Computed values

Cd5Pb3Sn2Se4Te6 (space group No. 5)
functional: PET-OMAD-S (machine-learned potential)
remark: doubtful: the cell and its end members may not have kept one structure
energy of mixing from Pb4SnSe2Te3 and Cd4SnSe2Te3 in the Imm2 structure: 17.07 meV/atom